Simulation summary

Formula & Space group & Method & Mean electron effective mass [electron masses] \\
\hline
SrCaCl2Br2 & P-1 & r²SCAN & 0.38 \\